DFT results

According to r2SCAN+rVV10, the band of the Hf-N stretch of N bonded to two C and Hf (mixed with the rock of CH3 bonded to C; skeletal bend at N bonded to two C and Hf; 2 modes per cell) at the reacting site after the step Si-H* + Hf(NEtMe)4 → Si-Hf(NEtMe)3* + HNEtMe on (111) face of silicon with one hydrogen atom chemisorbed on each outermost atom (1.2 nm² surface cell) (remark: the product may have lower forms) has an intensity-weighted average harmonic wavenumber of 581 cm⁻¹ and a harmonic band position after H → D exchange of 505 cm⁻¹.